MgV₈O₂₀ (No. 6) by PBEsol+DMFT at 600 K, paramagnetic (remark: probably too wide) -> paramagnetic DFT+DMFT gap 0.4 eV
Zn₂VO₄ (No. 91), double counting: following, bands: pbesol, kelvin: 600 by PBEsol+DMFT at 600 K, paramagnetic -> paramagnetic DFT+DMFT gap 0.4 eV, max. long-lived local moment mz (DMFT, PM phase) 0.98 Bohr magnetons, largest single-axis instantaneous local moment from dynamical mean-field theory 1.52 Bohr magnetons
Ag₅Cr₂F₁₂ (No. 2), double counting: following, bands: pbesol, kelvin: 600 by PBEsol+DMFT at 600 K, paramagnetic -> paramagnetic DFT+DMFT gap 0.0 eV, max. long-lived local moment mz (DMFT, PM phase) 2.93 Bohr magnetons, largest single-axis instantaneous local moment from dynamical mean-field theory 3.02 Bohr magnetons
CeMo6S8 (R-3) by PBEsol+DMFT at 600 K with no 4f levels on trivalent Ce, paramagnetic -> paramagnetic DFT+DMFT gap 0.0 eV, DMFT mass enhancement 1/Z 1.10, DMFT electronic specific heat coefficient per formula unit 15.5 mJ/(mol K²), largest single-axis instantaneous local moment from dynamical mean-field theory 1.70 Bohr magnetons, max. long-lived local moment mz (DMFT, PM phase) 0.10 Bohr magnetons
Ba₃Fe₂O₆ (No. 64), double counting: following, bands: pbesol, kelvin: 600 by PBEsol+DMFT at 600 K, paramagnetic -> paramagnetic DFT+DMFT gap 3.75 eV, max. long-lived local moment mz (DMFT, PM phase) 4.62 Bohr magnetons, largest single-axis instantaneous local moment from dynamical mean-field theory 4.65 Bohr magnetons
orthorhombic CaVO₃ (No. 62) by r²SCAN+DMFT at 600 K, paramagnetic -> paramagnetic DFT+DMFT gap 0.0 eV
Fe₃O₄ (No. 74) by PBEsol+DMFT at 600 K, paramagnetic (remark: probably too wide) -> paramagnetic DFT+DMFT gap 3.37 eV
Ca2TaMoO6 (P21/c), double counting: following, bands: r2scan, kelvin: 600 by r²SCAN+DMFT at 600 K, paramagnetic -> paramagnetic DFT+DMFT gap 1.8 eV, max. long-lived local moment mz (DMFT, PM phase) 2.73 Bohr magnetons, largest single-axis instantaneous local moment from dynamical mean-field theory 2.90 Bohr magnetons
Ba4FeNbO8 (Cmmm), double counting: following, bands: pbesol, kelvin: 600 by PBEsol+DMFT at 600 K, paramagnetic -> paramagnetic DFT+DMFT gap 2.0 eV, max. long-lived local moment mz (DMFT, PM phase) 4.71 Bohr magnetons, largest single-axis instantaneous local moment from dynamical mean-field theory 4.73 Bohr magnetons